bulk GaN (P63mc) in which tin occupies 2.78% of the nitrogen positions (impurity density 1.2×10²¹ cm⁻³), periodic array of neutral dopants, at the undoped r2SCAN lattice, no spin-orbit coupling | r2SCAN (remark: not checked against measurements) | calculated mean energy of the third-lowest minority-spin impurity band in the gap (above the valence band edge) 1.99 eV | calculated bottom of the third-lowest minority-spin impurity band in the gap (above the valence band edge) 1.85 eV | calculated top of the third-lowest minority-spin impurity band in the gap (above the valence band edge) 2.20 eV | filling of the third-lowest minority-spin impurity band in the gap 14 % | share on Sn of the third-lowest minority-spin impurity band in the gap 34 % | share on Sn's neighbors of the third-lowest minority-spin impurity band in the gap 24 %